First-principles data

KCu2S3 (Cmcm) by DFT (r2SCAN) → mass of sulfur liberated in step 1 relative to initial sample mass 3.7 %